According to r2SCAN+D3(BJ)+SOC, the Mg-Au-Zn compound Mg3AuZn2 in P4/mmm, no. 123 has a formation energy of -0.26 eV per atom. According to PBEsol, Sr2IrH5 in I4mm (+2.4% uniaxial strain along [001]) has a lowest optical phonon at the zone centre (negative if imaginary) of 111.1 cm⁻¹. At the PET-OMat-S (machine-learned potential) level, SiGe in Imm2 (at 1.5 GPa) shows a volume of 22.7 Å³ per atom. At the PBEsol level, KNa2P (potassium sodium phosphide) in Fm-3m, no. 225 (remark: without LO-TO splitting) shows a highest zone-center phonon of 168 cm⁻¹.